Computed values

| Formula | Functional | ε″ (interband, 0.5 eV) | ε″ (interband, 0.75 eV) | ε″ (interband, 1 eV) | ε″ (interband, 1.25 eV) | ε″ (interband, 1.5 eV) | ε″ (interband, 2 eV) |
|---|---|---|---|---|---|---|---|
| CrB-type NdGa | r2SCAN meta-GGA | 30 | 27 | 26 | 20 | 15 | 14 |